Simulation summary

formula, symmetry, system, expt., theory, remark, result
Fe4Co, I4/mmm, (118) surface, -, DFT-r2SCAN, -, workfunction 4.01 eV
cadmium diarsenate (Cd2As2O7), C2/c, -, -, DFT-r2SCAN, -, shear modulus 33 GPa; modulus of elasticity 90 GPa
HfMo2Al4, I4/mmm, -, -, DFT-r2SCAN, -, average formation energy E_f for a vacancy set 2.06 eV
intermetallic Cs6PdSn2, R-3m, no spin, -, DFT-r2SCAN, -, crystal density 4.28 g/cm³; cohesive energy per atom 1.76 eV atom⁻¹; total DOS at the Fermi energy 0.632 per eV per atom
Mo3Al2C (molybdenum aluminum carbide), P4132, -, -, r²SCAN+rVV10, -, shear modulus 93 GPa; modulus of elasticity 247 GPa
(3 1 0)-oriented Ag2CdSiSe2S2 surface, C2, -, -, DFT-r2SCAN, -, surface energy per unit area 0.38 J/m2
In2AsS, P4/mmm, -, -, DFT-r2SCAN, -, crystal density 6.25 g/cm³; signed distance to the hull of all other phases (positive above) 109 meV atom⁻¹; cohesive energy per atom 3.09 eV atom⁻¹; total DOS at the Fermi energy 0.23 per eV per atom
Hg7Cd24ZnSe32 (mercury cadmium zinc selenide), P-43m, -, -, r²SCAN+rVV10, -, magnetization M 0.00 μB per atom
(0 0 1)-oriented intermetallic Mn4Rh3Ga2 surface, P-1, -, -, DFT-r2SCAN, -, surface energy per unit area 1.70 J/m2
(1 1 0)-oriented intermetallic Fe4Ni5Zn surface, Pmmm, -, -, "the study of a molecule's splitting in DFT (r²SCAN, on a path from the gas that only a learned potential relaxed)", on (110), r2SCAN H2S(g) dissociative chemisorption barrier 0.00 eV
(0 0 1)-oriented intermetallic BaCu9Sn4 surface, I4/mcm, -, -, RPBE, "on (001), C next to Cu, O to Ba, Cu and Sn", DFT-RPBE energy of side-by-side CO2 dissociation products 0.51 eV
Rb4BeP2 (rubidium beryllium phosphide), R-3m, -, -, r²SCAN+rVV10, -, bulk modulus K 18 GPa
Ti3PbC2 (titanium lead carbide), P63/mmc, (0001) facet, -, DFT-r2SCAN, -, workfunction 4.64 eV
(0 0 1)-oriented Hf3CS3 surface, P21/m, -, -, DFT-r2SCAN, -, workfunction 4.46 eV
(11-21)-oriented intermetallic SrAu5 surface, P6/mmm, -, -, the study of adsorption in BEEF-vdW (on RPBE's structures), -, BEEF-vdW ensemble uncertainty in the H adsorption energy 0.15 eV; σ(E_ads) of OOH from the BEEF-vdW ensemble 0.46 eV; BEEF-vdW ensemble uncertainty in the adsorption energy difference between H and OOH 0.53 eV
MgZn7O8 (magnesium zinc oxide), Cm, "neutral oxygen vacancy (VO), O-rich", -, DFT-r2SCAN, -, E_form 4.11 eV
scandium pyrosilicate (Sc2Si2O7), P-1, -, -, DFT-r2SCAN, -, bulk modulus K 102 GPa
CaCd2ZnTe4 (calcium cadmium zinc telluride), I-4, -, -, r²SCAN+rVV10, -, magnetization M 0.00 μB per atom
intermetallic BaAg, P63/mmc, -, "BaAg (FeB type, Pnma): density 5.68 g/cm³ (X-ray diffraction)", r²SCAN+rVV10, -, crystal density 4.98 g/cm³; cohesive energy per atom 2.90 eV atom⁻¹
intermetallic Sr2Rh, Fm-3m, -, -, DFT-r2SCAN, -, magnetization M 0.00 μB per atom
intermetallic MnAl4, I4/m, "neutral manganese vacancy (VMn), Mn-rich", -, DFT-r2SCAN, -, E_form 1.88 eV
skutterudite cobalt triphosphide, -, -, -, DFT-r2SCAN, -, magnetization M 0.00 μB per atom
dichromium boride (Cr2B), Fddd, (0 1 2) facet, Cr2B (Fddd): work function 2.46 eV (extrapolated to 0 K from linear high-temperature dependence), DFT-r2SCAN, -, workfunction 4.44 eV
bismuth(III) azide (Bi(N3)3), P-1, -, -, DFT-HSE06, -, theoretical direct band gap 3.14 eV